## 4H-SiC (P63mc) with Mn on 1.56% of the Si sites (7.6×10²⁰ cm⁻³), periodic array of neutral dopants, site beside 4 C (quasi-cubic), at the undoped r2SCAN lattice, site symmetry 3m, no spin-orbit coupling
LAK on r2SCAN geometries results
remark: not checked against measurements; another form is close in energy, and other methods may prefer it
theoretical mean energy of the second-lowest majority-spin Mn d gap level relative to the VBM: 1.67 eV
theoretical bottom of the second-lowest majority-spin Mn d level in the gap (above the valence band edge): 1.59 eV
theoretical top of the second-lowest majority-spin Mn d level in the gap (above the valence band edge): 1.73 eV
occupancy of the second-lowest-lying majority-spin Mn d gap state: 0.0 %
share on Mn of the second-lowest majority-spin Mn d level in the gap: 54 %